Computed values

## K$_2$MnCl$_4$Br$_2$ (I4/mmm, #139), (101)-oriented surface, 22.6 Å film
r2SCAN+rVV10 results
magnetization M: 0.3 Bohr magnetons per atom

## SrMgAu (Pnma, #62)
OFR2 results
density of electronic states g(E) within roughly 0.4 eV on either side of the Fermi level: 0.542 states/eV per atom

## Mg2Ni3P (P63/mmc)
LDA results
density of electronic states g(E) within roughly 0.4 eV on either side of the Fermi level: 0.505 states/eV per atom

## La$_2$Rh$_2$In$_3$ (C2/m, #12), (100)-oriented surface, 14.1 Å film
PBEsol results
γ$_{surf}$: 1.1 J m-2

## MoPt$_2$Si$_3$ (Pmc2$_1$, #26), Pt-site Ir (Ir$_{Pt}$) (10-fold site), 1 in 8
LDA results
remark: doubtful: it includes the strain energy of another functional's geometry
energy of substitution: 0.0 eV

## Pd$_9$SnPb$_2$ (P-3m1, #164)
MACE-MPA-0 (machine-learned potential) results
S-wave velocity of the polycrystalline material: 2.043 km s⁻¹
Θ$_D$ (elastic): 264.5 K

## RhSn4 (I41/acd)
r2SCAN+D3(BJ)-ATM results
mean atomic volume: 23 Å³ per atom

## orthorhombic MgSiN2 (Pna21), Rh substituting for Mg, 1 in 8
r2SCAN results
energy of substitution: 5.0 eV

## MnFe2Ni (P-6m2), neutral Mn vacancy, 36-atom cell
r2SCAN+rVV10 results
density of electronic states g(E) within roughly 0.4 eV on either side of the Fermi level: 0.955 states/eV per atom
spin polarisation near the Fermi level: -65.64 %
max. atomic spin moment m$_s$: 3.584 μ_B

## Ti$_3$Ge (Cmcm, #63)
PBEsol results
computed band gap E$_g$: 0.0 eV

## MgIn$_7$ (Fm-3m, #225), neutral In vacancy (V$_{In}$) (next to 10 In and 2 Mg), 32-atom cell, Mg-rich
PET-OMAD-S (machine-learned potential) results
E$_f$: 0.4 eV

## MgZrAu$_6$ (C2/m, #12), Zr-site Hf (Hf$_{Zr}$), 1 in 4
HSE06 results
density of electronic states g(E) within roughly 0.4 eV on either side of the Fermi level: 0.281 states/eV per atom